First-principles data

r2SCAN predicts that a neutral vacancy on the Rb sublattice in HgRbCsTe (space group F-43m) (supercell size: 32 atoms) has a theoretical widest band gap in the vicinity of the Fermi level of 1.242 eV and a theoretical energy separation between the highest filled and lowest empty states of 0.214 eV.

MS0 predicts that the (001) surface of Ag5Al6 (space group C2/m) (13.3 Å film) (remark: doubtful) has a N(E) within ~0.2 eV of EF of 0.371 states/eV per atom.

r2SCAN+D3(BJ) gives TiZrHfS6 (space group Cm) (remark: doubtful) a conduction-band effective mass of 0.78 m0.

r2SCAN predicts that KCsS (space group Pnma) (remark: doubtful) has a hole effective mass (harmonic mean over directions) of 1.892 m0.